Relaxed structures from a DFT study of these cases:
- interstitial F in Ta5N6 (P63/mcm)
- a neutral N vacancy in Ta5N6 (P63/mcm)
- F trapped at a vacancy of N in Ta5N6 (P63/mcm)
- a neutral Ta vacancy in Ta5N6 (P63/mcm); the lowest of the inequivalent Ta sites
- F trapped at a vacancy of Ta in Ta5N6 (P63/mcm); the lowest of the inequivalent Ta sites, F next to 2 Ta and 4 N
- F migration by the interstitial mechanism in Ta5N6 (P63/mcm)

They can include metastable forms, forms that only their symmetry keeps from distorting, and reference structures, such as a clean host or a free molecule. Many lattices were held, and may come from another functional. Learned potentials proposed many of the starting structures, and made any amorphous part.

A supercell (1 F, 96 N and 80 Ta atoms), relaxed in r2SCAN:
177
Lattice="10.3869 0 0 -5.1935 8.9953 0 0 0 20.8756" pbc="T T T"
Ta 5.17 2.985 0.008
Ta 0 5.969 0.008
N 9.481 1.512 1.191
N 1.707 2.957 1.247
N 6.874 2.966 1.241
N 6.896 6.005 1.244
N -0.869 7.436 1.241
N 4.294 7.439 1.24
N -3.433 8.967 1.191
N 1.752 8.975 1.245
N 4.308 1.532 1.253
N -0.828 4.497 1.254
N 4.351 4.481 1.262
N 1.704 6.008 1.262
Ta 0.824 1.427 2.534
Ta 8.586 3.064 2.523
Ta -1.64 8.968 2.522
Ta 6.024 1.441 2.595
Ta 3.413 3.019 2.612
Ta 0.907 4.465 2.612
Ta 6.084 4.486 2.604
Ta -1.765 5.938 2.595
Ta 3.424 5.931 2.598
Ta 0.842 7.512 2.604
Ta 6.031 7.511 2.57
Ta 3.488 8.978 2.57
N 9.368 1.622 3.749
N -3.279 8.924 3.749
N 1.652 2.861 3.905
N 6.862 2.952 3.942
N 6.895 6.027 3.934
N -0.875 7.418 3.942
N 4.298 7.445 3.926
N 1.771 8.985 3.934
N 4.242 1.533 3.973
N -0.793 4.44 3.974
N 4.355 4.483 3.962
N 1.705 6.013 3.962
F 0.316 0.548 5.156
Ta 2.389 1.309 5.226
Ta 7.788 1.542 5.202
Ta -0.061 2.726 5.226
Ta 5.1 2.957 5.247
Ta 0.01 5.896 5.247
Ta 5.206 6.004 5.206
Ta -2.558 7.516 5.202
Ta 2.597 7.512 5.206
N 3.428 0 6.548
N 8.578 0.018 6.499
N 6.065 1.553 6.501
N 3.48 2.931 6.502
N -1.714 2.969 6.548
N 0.798 4.48 6.502
N 6.006 4.494 6.474
N -1.688 6.03 6.501
N 3.496 6.055 6.486
N -4.273 7.437 6.499
N 0.889 7.448 6.474
N 1.003 1.736 6.775
Ta 6.873 0.013 7.837
Ta 6.956 3.053 7.833
Ta 4.299 4.53 7.841
Ta -3.425 5.959 7.837
Ta 1.774 5.989 7.841
Ta -0.834 7.551 7.833
Ta 4.366 7.562 7.826
Ta 1.701 0.025 7.883
Ta -0.829 1.486 7.883
Ta 4.361 1.468 7.857
Ta -0.91 4.511 7.857
Ta 1.804 3.125 7.967
N 3.452 0.009 9.204
N 8.617 0.011 9.181
N 6.093 1.548 9.184
N -1.719 2.994 9.203
N 3.525 2.999 9.212
N 6.037 4.514 9.178
N 0.835 4.553 9.212
N -1.706 6.051 9.183
N 3.497 6.057 9.168
N -4.3 7.468 9.181
N 0.89 7.486 9.178
N 0.892 1.545 9.277
Ta 7.816 1.512 10.448
Ta 5.22 3.014 10.429
Ta -0.001 6.028 10.43
Ta 5.192 6.012 10.443
Ta -2.599 7.525 10.448
Ta 2.61 7.503 10.443
Ta 2.618 1.507 10.463
Ta -0.004 3.021 10.462
N 1.784 0.013 11.729
N 6.978 0.009 11.712
N -0.882 1.552 11.729
N 4.321 1.555 11.72
N 1.72 2.98 11.715
N 6.916 2.97 11.719
N -0.814 4.52 11.72
N 4.386 4.509 11.712
N -3.482 6.048 11.712
N 1.712 6.053 11.712
N -0.886 7.475 11.719
N 4.315 7.474 11.717
Ta 3.519 0.008 13.062
Ta 8.711 0.011 13.055
Ta 0.848 1.469 13.054
Ta 6.041 1.467 13.056
Ta -1.753 3.052 13.062
Ta 3.447 3.056 13.059
Ta 0.922 4.513 13.059
Ta 6.116 4.509 13.055
Ta -1.751 5.965 13.056
Ta 3.443 5.965 13.051
Ta -4.347 7.549 13.055
Ta 0.846 7.551 13.055
N 1.776 0.005 14.399
N 6.974 0.006 14.395
N -0.884 1.54 14.399
N 4.312 1.54 14.395
N 1.716 2.973 14.392
N 6.911 2.975 14.392
N -0.823 4.504 14.395
N 4.374 4.506 14.395
N -3.483 6.042 14.395
N 1.715 6.042 14.395
N -0.88 7.473 14.392
N 4.313 7.471 14.392
Ta 2.595 1.505 15.656
Ta 7.784 1.507 15.657
Ta 0.005 3 15.656
Ta 5.201 2.995 15.655
Ta -0.007 6.002 15.656
Ta 5.186 6.002 15.658
Ta -2.587 7.495 15.657
Ta 2.604 7.492 15.658
N 0.882 1.528 16.918
N 6.074 1.528 16.921
N 3.482 2.963 16.917
N 8.676 2.96 16.919
N 0.824 4.498 16.917
N 6.015 4.496 16.918
N -1.715 6.025 16.921
N 3.48 6.029 16.925
N 0.886 7.458 16.918
N 6.08 7.455 16.92
N -1.775 8.994 16.919
N 3.415 8.993 16.92
Ta 4.348 1.45 18.255
Ta 9.541 1.45 18.258
Ta 1.752 3.035 18.252
Ta 6.941 3.037 18.26
Ta -0.919 4.491 18.254
Ta 4.273 4.491 18.256
Ta 1.752 5.947 18.256
Ta 6.945 5.945 18.257
Ta -0.842 7.53 18.26
Ta 4.349 7.533 18.266
Ta -3.516 8.988 18.258
Ta 1.675 8.988 18.257
N 0.883 1.53 19.582
N 6.063 1.529 19.595
N 3.476 2.953 19.593
N 8.67 2.951 19.602
N 0.818 4.487 19.593
N 6.003 4.489 19.597
N -1.708 6.016 19.595
N 3.477 6.024 19.606
N 0.885 7.444 19.597
N 6.079 7.442 19.599
N -1.781 8.984 19.602
N 3.405 8.986 19.599
Ta 2.577 1.492 20.865
Ta 7.763 1.492 20.857
Ta 0.003 2.979 20.865
Ta 5.19 5.979 20.867
Ta -2.59 7.469 20.857
Ta 2.583 7.484 20.868

A supercell (1 F, 96 N and 80 Ta atoms), relaxed in r2SCAN:
177
Lattice="10.3869 0 0 -5.1935 8.9953 0 0 0 20.8756" pbc="T T T"
Ta 2.594 1.502 0
Ta 7.784 1.5 0.001
Ta 0.004 2.997 0
Ta 5.191 3 0
Ta -0.003 6.002 -0.001
Ta 5.192 5.998 0
Ta -2.599 7.499 -0.001
Ta 2.595 7.498 0
N 1.769 -0.001 1.264
N 6.963 -0.001 1.265
N 4.305 1.534 1.262
N 9.495 1.537 1.263
N 1.709 2.967 1.263
N 6.902 2.964 1.265
N -0.827 4.497 1.261
N 4.364 4.497 1.261
N 1.706 6.034 1.264
N 6.901 6.03 1.26
N -0.887 7.463 1.265
N 4.304 7.463 1.263
Ta 0.834 1.456 2.599
Ta 6.031 1.455 2.603
Ta 3.433 3.041 2.599
Ta 8.628 3.041 2.604
Ta 0.911 4.496 2.6
Ta 6.104 4.496 2.599
Ta -1.758 5.95 2.599
Ta 3.432 5.953 2.6
Ta 0.837 7.538 2.606
Ta 6.028 7.537 2.599
Ta -1.686 8.994 2.602
Ta 3.508 8.994 2.605
N 4.299 1.535 3.936
N 9.497 1.538 3.944
N 1.704 2.962 3.936
N 6.901 2.958 3.942
N -0.823 4.498 3.94
N 4.363 4.487 3.938
N 1.705 6.032 3.945
N 6.893 6.024 3.934
N -0.892 7.452 3.94
N 4.3 7.456 3.938
N -3.424 8.991 3.945
N 1.772 8.994 3.946
Ta 2.589 1.502 5.209
Ta 7.793 1.494 5.214
Ta 0.003 3.002 5.221
Ta 5.187 2.984 5.206
Ta -0.001 5.999 5.212
Ta 5.178 5.984 5.208
Ta -2.609 7.473 5.199
Ta 2.6 7.494 5.218
N 6.041 7.446 6.443
N -1.774 8.981 6.404
N 0.86 1.545 6.466
N 6.086 1.532 6.466
N -1.707 2.968 6.473
N 3.479 2.968 6.465
N 0.823 4.494 6.481
N 6.008 4.495 6.464
N -1.716 6.013 6.46
N 3.474 6.017 6.483
N 0.888 7.454 6.474
N 3.413 8.989 6.48
Ta -3.579 8.987 7.719
Ta 4.351 1.439 7.773
Ta 9.533 1.454 7.816
Ta 1.762 3.032 7.821
Ta 6.965 3.056 7.797
Ta -0.91 4.49 7.828
Ta 4.274 4.481 7.825
Ta 1.756 5.939 7.82
Ta 6.942 5.947 7.798
Ta -0.851 7.522 7.789
Ta 4.332 7.528 7.819
Ta 1.676 8.993 7.822
N -1.969 8.932 8.936
N 6.147 1.613 9.109
N 3.522 2.902 9.146
N 6.025 4.505 9.138
N -1.712 6.02 9.146
N 6.065 7.459 9.126
N 8.605 0 9.166
N 0.943 1.534 9.173
N -1.675 2.952 9.175
N 0.831 4.48 9.174
N 3.48 6.025 9.176
N 0.891 7.425 9.154
F 4.763 0.247 10.439
Ta 2.948 1.299 10.436
Ta 7.797 1.518 10.424
Ta 0.131 2.923 10.437
Ta 5.215 5.993 10.438
Ta -2.638 7.431 10.417
Ta 2.591 7.499 10.436
Ta 5.228 3.057 10.46
Ta -0.013 5.984 10.453
N 7.001 0.014 11.722
N -0.866 1.538 11.701
N 1.742 2.914 11.701
N 6.916 2.971 11.73
N -0.795 4.473 11.701
N 4.369 4.511 11.744
N 1.707 6.042 11.709
N 6.906 6.019 11.743
N 4.315 7.469 11.698
N -3.345 8.99 11.727
N -0.918 7.362 11.767
N 4.268 1.736 11.94
Ta -1.744 3.041 13.048
Ta 3.529 0.01 13.101
Ta 8.72 0.007 13.055
Ta 0.855 1.456 13.053
Ta 6.047 1.474 13.087
Ta 0.913 4.51 13.059
Ta 6.113 4.508 13.077
Ta -1.758 5.933 13.08
Ta 3.439 5.978 13.055
Ta 0.842 7.545 13.053
Ta -4.338 7.551 13.052
Ta 3.413 3.104 13.155
N 1.77 0.001 14.41
N 6.975 0.002 14.401
N -0.881 1.538 14.395
N 1.691 2.98 14.408
N 6.921 2.977 14.416
N -0.824 4.492 14.402
N 4.365 4.539 14.431
N -3.483 6.042 14.414
N 1.714 6.043 14.395
N -0.879 7.457 14.41
N 4.318 7.476 14.392
N 4.32 1.544 14.472
Ta 2.592 1.506 15.666
Ta 7.79 1.499 15.663
Ta 0 2.994 15.654
Ta 5.209 3.021 15.676
Ta 0.007 5.998 15.661
Ta 5.198 6.018 15.667
Ta -2.586 7.509 15.67
Ta 2.602 7.494 15.658
N 3.418 0.007 16.939
N 8.613 0.005 16.93
N 0.885 1.541 16.939
N 6.086 1.545 16.935
N -1.708 2.962 16.936
N 3.487 2.968 16.93
N 0.821 4.5 16.931
N 6.021 4.512 16.941
N -1.706 6.038 16.933
N 3.484 6.042 16.937
N -4.299 7.472 16.937
N 0.889 7.462 16.93
Ta 1.681 0.005 18.277
Ta 6.875 0.004 18.27
Ta -0.841 1.461 18.275
Ta 4.353 1.461 18.273
Ta 1.754 3.048 18.276
Ta 6.953 3.046 18.277
Ta -0.915 4.501 18.271
Ta 4.279 4.505 18.276
Ta -3.437 5.959 18.276
Ta 1.757 5.958 18.27
Ta -0.84 7.543 18.273
Ta 4.352 7.545 18.275
N 3.422 0.004 19.614
N 8.612 0.004 19.611
N 0.883 1.535 19.612
N 6.078 1.535 19.61
N -1.71 2.965 19.614
N 3.483 2.967 19.611
N 0.821 4.503 19.613
N 6.019 4.503 19.615
N -1.712 6.035 19.61
N 3.48 6.035 19.612
N -4.308 7.466 19.614
N 0.886 7.464 19.61

A supercell (1 F, 96 N and 80 Ta atoms), relaxed in r2SCAN:
177
Lattice="10.3869 0 0 -5.1935 8.9953 0 0 0 20.8756" pbc="T T T"
Ta 2.595 1.503 0.002
Ta 7.777 1.502 0.003
Ta 5.19 2.99 -0.002
Ta -0.009 5.998 -0.001
Ta -2.59 7.499 0.005
Ta 2.605 7.491 0
N 6.901 6.036 1.249
N 1.765 0.005 1.253
N 6.964 0.001 1.255
N -0.889 1.541 1.252
N 4.305 1.535 1.262
N 1.711 2.968 1.261
N 6.905 2.972 1.253
N -0.826 4.5 1.25
N 4.366 4.498 1.254
N 1.708 6.035 1.255
N -0.884 7.468 1.259
N 4.307 7.469 1.255
Ta 3.51 0.005 2.588
Ta 8.702 0.009 2.595
Ta 0.835 1.463 2.595
Ta 6.032 1.462 2.588
Ta -1.759 3.047 2.588
Ta 3.435 3.049 2.596
Ta 0.913 4.502 2.591
Ta 6.108 4.506 2.589
Ta -1.757 5.961 2.593
Ta 3.435 5.961 2.591
Ta -4.355 7.547 2.585
Ta 0.838 7.546 2.593
N 6.965 0.016 3.935
N 4.302 1.546 3.932
N 9.485 1.548 3.929
N 1.696 2.967 3.929
N 6.906 2.972 3.911
N -0.83 4.504 3.917
N 4.381 4.51 3.927
N -3.487 6.048 3.922
N 1.708 6.042 3.931
N -0.895 7.464 3.934
N 4.305 7.474 3.92
N -3.418 8.994 3.92
Ta 2.584 1.502 5.196
Ta 7.768 1.54 5.205
Ta -0.021 3.012 5.192
Ta 5.207 2.999 5.199
Ta -0.001 5.987 5.19
Ta 5.197 6.022 5.181
Ta -2.611 7.512 5.202
Ta 2.602 7.512 5.192
N 3.422 0.01 6.436
N 0.847 1.509 6.426
N 3.46 3.02 6.361
N 6.067 4.516 6.415
N -1.7 6.008 6.437
N 3.458 6.073 6.444
N -4.325 7.507 6.444
N 0.89 7.471 6.448
N 6.07 1.536 6.481
N 8.645 2.997 6.465
N 0.819 4.524 6.461
N 3.401 8.991 6.458
Ta 4.328 1.502 7.733
Ta 1.729 3.04 7.704
Ta 4.317 4.573 7.682
Ta -0.836 7.51 7.743
Ta 1.675 0.023 7.81
Ta 6.869 0.002 7.789
Ta 9.495 1.461 7.781
Ta 6.917 3.052 7.84
Ta -0.905 4.495 7.814
Ta -3.417 5.991 7.766
Ta 1.739 5.989 7.785
Ta 4.335 7.541 7.803
N 3.537 3.109 8.831
N -1.753 8.909 9.032
N 0.828 1.541 9.051
N 8.656 2.988 9.127
N 6.024 4.549 9.058
N -1.703 6.057 9.148
N 6.052 7.468 9.108
N 8.575 0.011 9.166
N 6.012 1.5 9.188
N 0.951 4.481 9.226
N 3.455 5.964 9.218
N 0.861 7.488 9.203
F 3.002 1.732 10.438
Ta 0.011 2.779 10.353
Ta 2.763 3.907 10.396
Ta -0.102 5.939 10.44
Ta 5.37 5.872 10.358
Ta 2.695 7.549 10.433
Ta 4.767 0.442 10.478
Ta 7.764 1.717 10.523
Ta -2.784 7.605 10.52
N -0.836 7.58 11.648
N 6.894 0.008 11.655
N -0.797 4.492 11.729
N 4.307 4.457 11.688
N 1.722 5.996 11.67
N 4.298 7.421 11.709
N 9.492 1.509 11.764
N 6.949 2.944 11.818
N 1.645 3.021 11.844
N 6.918 5.998 11.753
N -3.443 8.937 11.825
N 4.462 1.508 12.044
Ta 6.101 4.463 13.039
Ta 0.857 1.438 13.064
Ta -1.714 3.04 13.11
Ta 3.463 2.997 13.142
Ta 0.892 4.515 13.133
Ta 3.436 5.947 13.085
Ta -1.753 5.963 13.062
Ta 0.864 7.506 13.089
Ta 6.013 7.491 13.095
Ta 3.505 8.978 13.071
Ta 6.12 1.45 13.194
Ta -1.696 8.973 13.172
N -0.857 1.495 14.431
N 1.719 2.96 14.435
N -0.84 4.517 14.44
N 4.367 4.486 14.401
N 1.721 6.029 14.427
N 6.918 5.986 14.414
N -0.865 7.444 14.413
N 4.295 7.446 14.416
N -3.462 8.973 14.449
N 1.798 8.952 14.431
N 4.345 1.482 14.515
N 6.945 2.996 14.461
Ta 2.584 1.486 15.68
Ta 7.813 1.489 15.695
Ta 0.012 2.974 15.674
Ta 5.197 2.996 15.672
Ta -0.015 5.998 15.685
Ta 5.214 5.966 15.669
Ta -2.59 7.469 15.682
Ta 2.609 7.487 15.682
N 6.093 1.533 16.947
N 3.491 2.952 16.943
N 0.821 4.487 16.94
N 3.495 6.019 16.939
N 6.084 7.439 16.945
N 0.894 7.452 16.943
N -1.78 8.979 16.948
N 0.883 1.53 16.957
N -1.699 2.951 16.951
N 6.018 4.494 16.958
N -1.709 6.019 16.959
N 3.427 8.984 16.955
Ta 4.355 1.447 18.279
Ta 9.549 1.448 18.289
Ta 1.758 3.034 18.287
Ta 6.954 3.033 18.284
Ta -0.912 4.489 18.282
Ta 4.28 4.491 18.287
Ta 1.758 5.945 18.281
Ta 6.951 5.945 18.287
Ta -0.84 7.532 18.284
Ta 4.355 7.529 18.28
Ta -3.512 8.984 18.282
Ta 1.684 8.987 18.285
N 0.886 1.522 19.618
N 6.078 1.526 19.615
N 3.482 2.96 19.613
N 8.679 2.955 19.625
N 0.827 4.495 19.62
N 6.022 4.493 19.624
N -1.712 6.024 19.62
N 3.48 6.024 19.614
N -4.304 7.454 19.623
N 0.888 7.455 19.62
N -1.772 8.993 19.619
N 3.423 8.989 19.626
Ta 0.013 2.995 20.872
Ta 5.186 5.991 20.872

A supercell (1 F, 96 N and 80 Ta atoms), relaxed in r2SCAN:
177
Lattice="10.3869 0 0 -5.1935 8.9953 0 0 0 20.8756" pbc="T T T"
Ta 2.594 1.499 -0.002
Ta 7.785 1.506 0.004
Ta 0.012 2.99 -0.001
Ta 5.196 6.003 0.001
Ta 2.602 7.491 0
N 1.771 0.001 1.26
N 6.965 -0.001 1.254
N -0.886 1.536 1.255
N 4.306 1.535 1.26
N 1.717 2.97 1.258
N 6.906 2.967 1.256
N -0.821 4.499 1.25
N 4.37 4.498 1.25
N -3.48 6.033 1.25
N 1.709 6.035 1.252
N -0.885 7.465 1.264
N 4.308 7.465 1.258
Ta 3.511 0.002 2.599
Ta 8.705 0.003 2.595
Ta 0.839 1.458 2.586
Ta 6.032 1.458 2.593
Ta -1.755 3.044 2.594
Ta 3.437 3.045 2.596
Ta 0.914 4.498 2.591
Ta 6.109 4.5 2.588
Ta -1.757 5.955 2.595
Ta 3.438 5.957 2.594
Ta -4.354 7.541 2.587
Ta 0.839 7.54 2.594
N 6.963 0.003 3.93
N 4.3 1.548 3.934
N 9.494 1.538 3.934
N 1.7 2.964 3.915
N 6.905 2.969 3.922
N -0.82 4.492 3.928
N 4.383 4.504 3.926
N 1.708 6.03 3.925
N 6.897 6.034 3.917
N -0.891 7.452 3.936
N 4.31 7.458 3.932
N -3.423 8.99 3.93
Ta 2.568 1.509 5.205
Ta 7.772 1.516 5.196
Ta 0.012 2.986 5.198
Ta 5.198 3 5.196
Ta 0.001 5.982 5.185
Ta 5.215 6.002 5.199
Ta -2.615 7.493 5.21
Ta 2.587 7.492 5.187
N 3.446 3.02 6.387
N -1.737 5.978 6.43
N 3.453 6.059 6.439
N -1.751 8.979 6.398
N 0.866 1.509 6.469
N 6.083 1.519 6.459
N 8.637 2.957 6.456
N 0.832 4.49 6.455
N 6.05 4.509 6.46
N -4.313 7.471 6.478
N 0.904 7.465 6.453
N 3.403 8.992 6.454
Ta 4.328 1.477 7.687
Ta 4.278 4.568 7.724
Ta -0.837 7.472 7.71
Ta 6.89 0.002 7.791
Ta 9.51 1.46 7.768
Ta 1.727 3.033 7.798
Ta 6.914 3.025 7.826
Ta -0.922 4.453 7.781
Ta -3.445 5.965 7.839
Ta 1.73 5.971 7.806
Ta 4.328 7.537 7.777
Ta -3.486 8.982 7.791
N 3.474 3.107 8.915
N -1.727 8.871 8.911
N 0.839 1.508 9.115
N 0.807 4.513 9.132
N -1.708 5.989 9.076
N 3.488 6.051 9.149
N 8.625 0.007 9.211
N 5.987 1.49 9.211
N 8.674 2.932 9.161
N 5.956 4.445 9.164
N 0.817 7.522 9.229
N 6.045 7.469 9.171
Ta 4.743 2.935 10.342
Ta 4.674 0.157 10.383
F 3.044 1.486 10.43
Ta -0.238 5.923 10.362
Ta 2.573 7.361 10.417
Ta 0.295 0.031 10.487
Ta 7.744 1.662 10.487
Ta 0.221 3.038 10.523
Ta 5.419 5.892 10.51
N 6.963 0.004 11.692
N -0.86 1.495 11.688
N -0.825 4.495 11.736
N 4.384 4.489 11.746
N 1.692 6.053 11.713
N -0.851 7.511 11.698
N 4.342 7.48 11.658
N 6.901 2.939 11.768
N 1.694 3.025 11.816
N 6.895 5.985 11.78
N -3.48 8.966 11.82
N 4.519 1.52 11.979
Ta -1.763 5.982 13.03
Ta 3.481 0 13.09
Ta 0.858 1.482 13.129
Ta -1.719 3.039 13.086
Ta 3.451 3.026 13.085
Ta 0.908 4.544 13.096
Ta 6.109 4.46 13.104
Ta 3.451 5.963 13.07
Ta 0.859 7.534 13.096
Ta 6.037 7.499 13.116
Ta 3.502 8.988 13.104
Ta 6.121 1.454 13.204
N -0.875 1.523 14.427
N 1.723 3.015 14.437
N -0.843 4.519 14.411
N 4.346 4.495 14.423
N 1.731 6.043 14.421
N 6.917 6.001 14.425
N -0.884 7.474 14.385
N 4.306 7.46 14.414
N -3.46 8.984 14.431
N 4.321 1.509 14.478
N 6.964 2.989 14.467
N 1.804 8.969 14.453
Ta 2.591 1.496 15.653
Ta 7.82 1.508 15.707
Ta 0.003 3.004 15.68
Ta 5.194 3.003 15.683
Ta -0.025 6.005 15.67
Ta 5.198 5.99 15.677
Ta -2.582 7.502 15.656
Ta 2.613 7.478 15.688
N 0.888 1.541 16.942
N 6.088 1.54 16.948
N 3.495 2.954 16.946
N 0.817 4.508 16.943
N -4.3 7.451 16.939
N 0.891 7.457 16.938
N -1.778 8.993 16.945
N -1.701 2.967 16.961
N 6.016 4.498 16.951
N -1.708 6.034 16.951
N 3.491 6.024 16.954
N 3.427 8.99 16.953
Ta -0.834 1.457 18.289
Ta 4.354 1.454 18.282
Ta 1.758 3.043 18.278
Ta 6.953 3.041 18.287
Ta -0.912 4.499 18.282
Ta 4.281 4.498 18.286
Ta -3.435 5.953 18.279
Ta 1.757 5.953 18.28
Ta -0.84 7.538 18.281
Ta 4.356 7.537 18.285
Ta -3.51 8.993 18.274
Ta 1.684 8.994 18.285
N 3.426 0.002 19.612
N 8.617 0.001 19.626
N 0.888 1.532 19.611
N 6.078 1.531 19.618
N -1.709 2.963 19.627
N 3.482 2.965 19.615
N 0.824 4.498 19.622
N 6.02 4.501 19.627
N -1.713 6.029 19.615
N 3.482 6.03 19.621
N -4.303 7.461 19.618
N 0.887 7.46 19.618
Ta 5.19 2.991 20.873
Ta -0.011 6.005 20.873
Ta -2.589 7.505 20.873

A supercell (1 F, 95 N and 80 Ta atoms), relaxed in r2SCAN:
176
Lattice="10.3869 0 0 -5.1935 8.9953 0 0 0 20.8756" pbc="T T T"
Ta 7.791 1.508 0.005
Ta 2.6 7.491 0.003
Ta 2.589 1.391 0.058
Ta -2.609 7.613 0.064
F 0.982 0.017 0.771
N 6.977 -0.001 1.274
N 4.342 1.545 1.262
N 9.47 1.579 1.283
N 1.669 2.945 1.282
N 6.895 2.965 1.27
N -0.833 4.501 1.261
N 4.36 4.493 1.26
N 1.7 6.034 1.267
N 6.863 6.049 1.285
N -0.852 7.45 1.263
N 4.28 7.42 1.283
Ta -1.634 8.994 2.527
Ta 8.698 0.001 2.62
Ta 6.045 1.459 2.617
Ta 3.428 3.045 2.601
Ta 8.61 3.055 2.619
Ta 0.902 4.512 2.608
Ta 6.095 4.483 2.608
Ta -1.765 5.95 2.603
Ta 3.418 5.942 2.618
Ta 0.852 7.535 2.618
Ta 0.81 1.516 2.652
Ta 6.009 7.476 2.658
N 1.763 0 3.814
N 4.297 1.548 3.947
N -0.895 7.447 3.949
N 6.967 -0.001 3.963
N 9.469 1.524 3.957
N 1.702 2.982 3.957
N 6.893 2.959 3.967
N -0.832 4.506 3.956
N 4.359 4.487 3.954
N 1.699 6.037 3.967
N 6.899 6.008 3.961
N 4.275 7.474 3.956
Ta 2.591 1.427 5.152
Ta 7.803 1.505 5.23
Ta -0.008 2.985 5.197
Ta 5.176 2.998 5.241
Ta -0.02 5.995 5.239
Ta 5.184 6.008 5.194
Ta 2.614 7.487 5.23
Ta -2.603 7.563 5.154
N 3.425 0.001 6.5
N 8.612 0.001 6.49
N 0.89 1.536 6.465
N 6.075 1.538 6.489
N 3.48 2.938 6.479
N -1.713 2.97 6.495
N 0.811 4.496 6.489
N 6.005 4.499 6.489
N 3.48 6.024 6.496
N -1.714 6.056 6.481
N -4.302 7.459 6.465
N 0.886 7.454 6.489
Ta 1.682 0 7.819
Ta 6.873 -0.001 7.832
Ta -0.842 1.459 7.828
Ta 4.352 1.457 7.833
Ta 1.757 3.039 7.815
Ta 6.947 3.045 7.833
Ta -0.917 4.499 7.831
Ta 4.277 4.497 7.83
Ta -3.437 5.956 7.816
Ta 1.752 5.95 7.835
Ta -0.842 7.538 7.832
Ta 4.351 7.537 7.828
N 3.422 0.001 9.167
N 8.611 0.001 9.173
N 0.886 1.534 9.156
N 6.08 1.537 9.172
N -1.711 2.965 9.171
N 3.482 2.966 9.166
N 0.822 4.495 9.172
N 6.016 4.502 9.171
N -1.714 6.029 9.165
N 3.48 6.029 9.169
N -4.306 7.458 9.16
N 0.886 7.459 9.174
Ta 2.592 1.499 10.431
Ta 7.792 1.505 10.438
Ta 0.008 2.989 10.434
Ta 5.19 2.998 10.434
Ta -0.005 6.003 10.433
Ta 5.193 6.005 10.435
Ta -2.594 7.498 10.429
Ta 2.603 7.489 10.441
N 1.777 0 11.704
N 6.974 0.001 11.703
N -0.883 1.537 11.706
N 4.306 1.537 11.703
N 1.714 2.965 11.707
N 6.906 2.962 11.704
N -0.815 4.496 11.702
N 4.376 4.498 11.704
N -3.482 6.035 11.704
N 1.711 6.036 11.705
N -0.884 7.46 11.704
N 4.313 7.463 11.709
Ta 3.515 0 13.044
Ta 8.71 0.001 13.047
Ta 0.846 1.457 13.047
Ta 6.037 1.458 13.046
Ta -1.752 3.042 13.046
Ta 3.441 3.043 13.045
Ta 0.92 4.499 13.046
Ta 6.113 4.498 13.046
Ta -1.752 5.954 13.044
Ta 3.441 5.955 13.047
Ta -4.347 7.54 13.047
Ta 0.845 7.539 13.047
N 1.782 0 14.388
N 6.974 0 14.392
N -0.883 1.539 14.391
N 4.31 1.538 14.385
N 1.716 2.965 14.388
N 6.909 2.964 14.386
N -0.816 4.499 14.389
N 4.379 4.498 14.39
N -3.48 6.035 14.389
N 1.712 6.035 14.39
N -0.882 7.462 14.382
N 4.312 7.459 14.39
Ta 2.604 1.499 15.66
Ta 7.791 1.506 15.654
Ta 0.011 3 15.655
Ta 5.195 2.993 15.663
Ta -0.004 6.005 15.663
Ta 5.2 5.999 15.658
Ta -2.582 7.497 15.661
Ta 2.601 7.492 15.655
N 3.434 0.001 16.913
N 8.614 0.002 16.924
N 0.888 1.538 16.923
N 6.087 1.535 16.924
N -1.703 2.961 16.923
N 3.491 2.969 16.929
N 0.827 4.497 16.922
N 6.023 4.5 16.921
N -1.705 6.026 16.934
N 3.488 6.034 16.924
N -4.303 7.457 16.921
N 0.894 7.46 16.923
Ta 1.685 0.001 18.259
Ta 6.884 0 18.268
Ta -0.836 1.459 18.266
Ta 4.359 1.454 18.261
Ta 1.766 3.044 18.259
Ta 6.954 3.045 18.267
Ta -0.908 4.499 18.267
Ta 4.286 4.498 18.266
Ta -3.428 5.952 18.261
Ta 1.76 5.952 18.267
Ta -0.835 7.541 18.262
Ta 4.358 7.538 18.266
N 3.44 0 19.569
N 8.62 0.002 19.616
N 6.08 1.534 19.608
N 0.909 1.565 19.591
N 3.487 2.91 19.625
N -1.709 2.966 19.608
N 0.824 4.506 19.608
N 6.018 4.492 19.609
N 3.484 6.03 19.608
N -1.709 6.089 19.628
N -4.283 7.433 19.594
N 0.888 7.46 19.61
Ta 0.011 3.006 20.863
Ta 5.162 2.978 20.87
Ta -0.035 6.016 20.87
Ta 5.205 5.992 20.865
